Simulation summary

* GeBi3SbS7 in #156, -2% isotropic strain within the (0001) plane: DFT (LDA) energy relative to the unstrained cell 6.548 meV/atom, mean in-plane stress, positive in tension -2.313 GPa
* Ba4PbSn5O15 in #123, +1% isotropic strain within the (001) plane: PET-OMAD-S (machine-learned potential) energy relative to the unstrained cell 2.598 meV/atom, mean in-plane stress, positive in tension 2.921 GPa
* SnGeSi in #44, [100] axis strained uniaxially by +3%: DFT-PBEsol energy relative to the unstrained cell 5.943 meV/atom, uniaxial stress, positive in tension 2.542 GPa
* SnGe3S4 in C2/m, -2% biaxial strain in the (001) plane: DFT-r2SCAN energy relative to the unstrained cell 6.950 meV/atom, mean in-plane stress, positive in tension -2.531 GPa
* TiWO5 in #31, +2.4% isotropic strain within the (001) plane: DFT-r2SCAN energy relative to the unstrained cell 11.20 meV/atom, mean in-plane stress, positive in tension 5.594 GPa
* Mg2ZnO3 in #164, [1-100] axis strained uniaxially by +1.6%: rigid-ion Morse (force field) energy relative to the unstrained cell 1.920 meV/atom, uniaxial stress, positive in tension 4.076 GPa
* cubic perovskite CsHgF3, +1% isotropic strain within the (001) plane: DFT-PBE energy relative to the unstrained cell 1.017 meV/atom, mean in-plane stress, positive in tension 0.798 GPa
* Ti4Si3Ge in #69, [001] axis strained uniaxially by +2.4%: MACE-MPA-0 (machine-learned potential) energy relative to the unstrained cell 1.731 meV/atom, uniaxial stress, positive in tension 1.629 GPa